Simulation summary

detailed balance with unit sticking on rev-vdW-DF2 gives [Al(N(CH₃)₂)2(Me-amd)] adsorbed on a (110)-oriented NiAl substrate with a mixed Al/Ni terminating layer (Me-amd: N,N'-dimethylacetamidinate) (remark: this method missed its lab check on binding energies) a log₁₀ of the desorption rate coefficient in s⁻¹ at 200 °C of 0.2, a log₁₀ of the desorption rate coefficient in s⁻¹ at 300 °C of 4.2 and a log₁₀ of the desorption rate coefficient in s⁻¹ at 400 °C of 7.1.
ωB97M-V//ωB97X-D3(BJ) predicts that gaseous Mo(CO)5(PH3) (name: pentacarbonyl(phosphine)molybdenum) (remark: the ion is at best metastable) has a root-mean-square radius of the excess electron's orbital at the optimized anion geometry of 3.1 Å.
GGA-PBEsol predicts that Si on Rh's site next to a vacancy of Rh in Rh (Fm-3m) (in the lowest form on its migration path) (remark: this method missed its lab check) has a minimum principal component of the elastic dipole tensor (positive = expansive) of -12.7 eV, an intermediate eigenvalue of the elastic dipole tensor (positive for lattice expansion) of -11.0 eV and an elastic dipole tensor, max. principal value (> 0 for expansion) of -10.6 eV.
r²SCAN+rVV10 predicts that a 6-atom Rh cluster on bare TaC(100) (lowest flat-lying form) has a minimum intra-cluster Rh-Rh bond length of 2.78 Å, a nearest-neighbour distance to surface C of 1.92 Å, a total Bader charge of the cluster of -1.98 e, a total Hirshfeld spin moment of the cluster of 0.0 μB and a metal–support adhesion energy of the whole cluster, with the free cluster held in its adsorbed shape (positive if bound) of 21.03 eV.
RPBE on rescaled r²SCAN geometries predicts that an isolated [001] wire in vacuum, 0.44 nm in diameter, of MoSi₂ (I4/mmm) (9-atom Mo₃Si₆ repeat unit, axial transport at 300 K) (remark: not checked against measurements; partly reconstructed from the ideal cut) has a ballistic conductance at E − E_F = -0.2 eV of 2.38 G₀, a ballistic conductance at E − E_F = -0.1 eV of 1.92 G₀, a ballistic conductance at E − E_F = +0.1 eV of 1.54 G₀ and a ballistic conductance at E − E_F = +0.2 eV of 1.51 G₀.
rev-vdW-DF2 predicts that the reaction ScCp2* + H* → Sc(Cp)* + CpH* on Al/Sc-terminated Al3Sc(111) (remark: this method puts whole depositions too far uphill) has a reaction energy for separately adsorbed reactants and products of 0.78 eV.
B2GP-PLYP-D3(BJ)//ωB97X-D3(BJ) gives the gas-phase dissociation B(SMe)3 → B(SMe)2 + SMe (remark: not checked against measurements) a D_0 of 4.19 eV.
r2SCAN meta-GGA predicts that an O atom (bonded to 4 In; 3.93 Å from the defect) at an O vacancy (charge 0; the missing O was bonded to 3 In; nearest metals In at 1.7 Å, In at 1.8 Å, In at 2.2 Å, In at 3.2 Å and Ga at 3.6 Å) in amorphous oxide with a metal composition of In:Ga:Zn = 3:1:1 (remark: such values missed their lab check; a learned potential made the glass) has a ¹⁷O quadrupole coupling C_Q (eQV_zz/h) of 2.59 MHz and an EFG tensor asymmetry of 0.39.
r²SCAN molecular dynamics predicts that the recoil ejection of Br from the surface of initially bare monoclinic HfO2(-111), then modified (O replaced by 2 Br: 0.8 per nm²) (5.881 eV primary knock-on atom Br, 0.20 Å deeper than the outermost atom, 2 Br–Hf bonds to the slab, directed along the normal toward vacuum, 1.31 nm² cell, 0 K, one simulation) (remark: the fragment may still share charge with the slab where its flight was stopped) has a change in potential energy ΔU at t = 14.98 fs of 0.63 eV, a change in potential energy ΔU at t = 30.81 fs of 1.60 eV, a change in potential energy ΔU at t = 45.37 fs of 2.32 eV, a change in potential energy ΔU at t = 63.37 fs of 2.96 eV, a change in potential energy ΔU at t = 84.37 fs of 3.50 eV and a change in potential energy ΔU at t = 105.37 fs of 3.88 eV.
ωB97M-V//ωB97X-D3(BJ) predicts that gaseous Rh(C2H4)2 (name: bis(ethylene)rhodium) has a Rh(4d) character of the attached electron's orbital at the anion's equilibrium geometry of 78 %, a Rh(5s) character of the attached electron's orbital at the anion's equilibrium geometry of 13 %, a C(2p) character of the attached electron's orbital at the anion's equilibrium geometry of 7 % and a root-mean-square radius of the excess electron's orbital at the optimized anion geometry of 1.4 Å.
harmonic transition-state theory on RPBE//rev-vdW-DF2 gives the reaction TiCpCl3* → TiCpCl2* + Cl* on Si-terminated C54-TiSi2(111) (remark: the reactant is unbound in this method, so this means little) a log10(k_1/s⁻¹), forward step, T = 200 °C of 0.5, a log10(k_1/s⁻¹), forward step, T = 300 °C of 2.5 and a log10(k_1/s⁻¹), forward step, T = 400 °C of 3.9.
transition-state theory on HSE06-D3(BJ)//r²SCAN+rVV10 predicts that MoO2Cl2 adsorbed on a full inhibitor layer of (dimethylamino)trimethylsilane (bound by SiMe3(NMe2) + H* → SiC3H9* + C2H7N; 3.4 per nm²), less one molecule per cell, on Si(100)-(2×1), with one OH and one H on each dimer, and every OH on the same side of the row (1.18 nm² cell, gas at 10 Pa) (remark: not checked against measurements; with estimated vibrations) has a log₁₀ of the equilibrium fractional surface coverage of the undissociated molecule at 400 °C, reactions excluded of -7.1.
r²SCAN + SOC + Boltzmann transport with a constant mean free path predicts that LaOs₄Sb₁₂ (Im3̄) (r2SCAN-optimized geometry) (remark: not checked against measurements) has an orbital magnetoresistance with the field perpendicular to the current (three-axis average, field × mean free path = 100 T nm) of 1.7 %, an orbital magnetoresistance with the field perpendicular to the current (three-axis average, field × mean free path = 1000 T nm) of 47 %, a relative resistivity change from orbital motion in a longitudinal magnetic field, averaged over three axes at Bℓ = 100 T nm of 0.76 % and a relative resistivity change from orbital motion in a longitudinal magnetic field, averaged over three axes at Bℓ = 1000 T nm of 20 %.
B3LYP-D4/C-PCM with no outer waters predicts that aqueous [In(NH3)(OH)(H2O)4]²⁺ (octahedral, singlet) has an In–NH3 bond length of 2.225 Å, a bond length R(In–OH) of 2.056 Å, a shortest In–OH2 bond length of 2.262 Å and a largest In–O_w bond distance of 2.276 Å.
LAK + Landauer transport predicts that Mg at the Σ17 (410)[001] symmetric tilt grain boundary in fcc Cu (substitutional solute on the Cu site, 1.26 atoms nm⁻²) (remark: the same calculation in r2SCAN missed its lab check on pure metals' clean boundaries; may not be converged) has an additional specific resistance due to the solute of 0.001 fΩ m², a RA of 0.134 fΩ m², a mean electron reflectance of 13.2 % and a G/A (Landauer) of 0.9829 ×10¹⁵ S/m².
HSE06-D3(BJ)//r²SCAN+rVV10 predicts that the reaction O-H* + ZrCp(NMe2)3 → O-Zr(C5H5)(NMe2)2* + HNMe2 (with further changes of bonds; ZrCp(NMe2)3 = (cyclopentadienyl)tris(dimethylamido)zirconium) on non-crystalline SiO₂ with 4.1 surface OH groups per square nanometer (lateral cell area: 1.45 nm²) (remark: not checked against measurements; one patch of a glass that a learned potential made; other bonds change too; the slab has a lower form) has a reaction energy to the fully separated products, referenced to the separated reactants of -2.28 eV.